According to PBEsol ΔSCF on HSE06 geometries, a Si atom (bonded to 4 N at 1.73 to 1.80 Å; 1.8 Å from the defect's centre; 1.2 Å into the amorphous Si3N4 from the interface at the N face (000-1) of Al0.25Ga0.75N) at an N dangling bond (backed by two Ga and one Al) (charge +1; 0.6 Å into the Al0.25Ga0.75N from the interface at the N face (000-1) of Al0.25Ga0.75N) in a stack of Si3N4/Al0.25Ga0.75N (polar faces) (remark: atoms' shifts narrowly missed their lab check; one small model of the interface; the defect has rebonded away from its first site; the frozen core made Si's shifts 12% too large in test molecules) has a Si 2p BE shift (reference: mean peak position inside the amorphous Si3N4, defect absent) of 0.56 eV, an initial-state contribution to the Si 2p core-level shift relative to the mean line position inside defect-free amorphous Si3N4 of 0.62 eV and a Si 2p final-state shift, referenced to the mean peak position in the interior of the pristine amorphous Si3N4 of -0.06 eV. According to DFT-r2SCAN, Al on Ge's site next to Sb on Ge's site in diamond-cubic Ge (Fd-3m) (at the measured lattice, charge 0, atom: Al with 3 Ge at 2.43 Å and 1 Sb at 2.63 Å, part of the defect) has a ground-state q_Bader(Al) of 1.83 e. At the RPBE//rev-vdW-DF2 level, the reaction CuI* + H* → Cu* + HI* on Al/Cu-terminated θ-CuAl2(101) (remark: this method puts whole depositions too far uphill) shows a ΔE_rxn (species adsorbed separately) of 1.47 eV. At the DFT (LDA) level, antipolar orthorhombic (Pbca) ZrO2 doped with 6.25 cat.% Lu, charge-compensated by oxygen vacancies on 1.56% of the O sites (epitaxial constraint: polar phase (111), biaxial strain -2%, orientation of lowest energy for this phase, 1 SQS, Zr30Lu2O63) (remark: not checked against measurements) shows a pseudocubic lattice parameter, shortest axis of 4.963 Å, an intermediate pseudo-cubic cell parameter of 5.023 Å and a longest pseudocubic lattice parameter of 5.174 Å.